formula; space group; case; functional; mean atomic volume [Å3/atom]
trigonal TiCoNiSi6; P3m1; uniaxial [11-20] strain of -1%; PET-OMat-S (machine-learned potential); 14
monoclinic Sc2In3AlN6; Cm; -1.2% (001) biaxial strain; PBE; 12